Simulation summary

At the scalar-relativistic r2SCAN level, the isolated neutral Cl–Mn diatomic system (lowest-energy electronic state found) shows a highest occupied orbital energy (0.2 Å apart) of -6.71 eV, a highest occupied orbital energy (0.25 Å apart) of -4.91 eV, a highest occupied orbital energy (0.3 Å apart) of -4.37 eV, a highest occupied orbital energy (0.35 Å apart) of -4.42 eV, a highest occupied orbital energy (0.4 Å apart) of -4.22 eV and a highest occupied orbital energy (0.45 Å apart) of -4.12 eV.
According to HSE06-D3(BJ)//r2SCAN+rVV10, the reaction Hf* + 4 Cl* + NMe3(g) → Hf vacancy + HfCl4(NMe3)(g) at a top Hf atom (originally bonded to 4 O and 3 Cl) on Cl-terminated (-111) surface of monoclinic HfO2 with 9.2 Cl atoms per nm² (1.31 nm^2 surface supercell) (remark: not checked against measurements; includes the strain of a crowded layer; may include a rearrangement of the surface) has an overall reaction energy per atom removed of 0.84 eV.
According to DFT (r2SCAN), the Mn_Al-O_i pair in Al in No. 225 (108 atoms in the defect-free supercell) (remark: not checked against measurements; may not be converged with the k-mesh; only an order of magnitude, with no vibrational entropy) has a log10 of the equilibrium pairing constant (the pairs' concentration over the product of the lone atoms', all per host atom, in dilute solution at 100 °C) of 1.6 and a log10 of the equilibrium pairing constant (the pairs' concentration over the product of the lone atoms', all per host atom, in dilute solution at 400 °C) of 1.4.
At the HSE06 ΔSCF on r2SCAN geometries level, an O atom (neighbours Zn at 1.97 Å (which has 4 O), Zn at 2.01 Å (5 O), Zn at 2.05 Å (5 O), In at 2.10 Å (6 O)) in amorphous In-Ga-Zn oxide (In:Ga:Zn = 1:3:6) (defect-free, quenched sample 1) (remark: not checked against measurements; a learned potential made the glass) shows a core-level O 1s binding-energy shift (relative to its element's mean in the defect-free film) of -0.38 eV.
According to DFT (r2SCAN), substitutional Ti on Al sites at the (101)[010] symmetric tilt grain boundary of θ-phase CuAl2 (solute at the Al site with the most free volume, 1 atom per 0.92 nm²) (remark: not checked against measurements; a lower structure of the clean boundary exists) has a segregation energy from a substitutional site in bulk CuAl2 (negative if bound) of 0.10 eV.
According to r2SCAN+rVV10, (1-ethyl-1,4-cyclohexadiene)(ethylbenzene)ruthenium adsorbed on a full inhibitor layer of 3-hexyne (bound by hexyne → C6H9* + ½ H2; 2.8 per nm²) on clean (100) surface of TiN (simulation cell cross-section 1.78 nm²) (remark: not checked against measurements) has a molecular adsorption energy (negative if bound) of -0.85 eV.
At the DFT (r2SCAN) level, an O atom (bonded to 3 In; 3.07 Å from the defect) at an O vacancy (charge +2; the missing O was bonded to 2 In and 2 Zn; nearest metals In at 2.0 Å, Zn at 2.5 Å, In at 2.6 Å, Zn at 3.1 Å and Zn at 3.3 Å) in InGaZnO4 in a low-density amorphous state at 5.53 g/cm³ (remark: not checked against measurements; a learned potential made the glass; includes a lasting rearrangement of the glass; without the cell's charged background, about 0.2 eV higher per unit of positive charge; with the core hole its sign may differ) shows an initial-state O 1s binding-energy shift (relative to its element's mean in the defect-free film) of -0.20 eV and an initial-state O 1s binding-energy shift (relative to the same atom without the defect) of 0.41 eV.
At the r2SCAN + spin-orbit coupling level, C15b MgCu4Sn (r2SCAN lattice parameters and atomic positions) shows a product ρλ of resistivity and mean free path (constant mean free path) of 23.3 ×10⁻¹⁶ Ω m².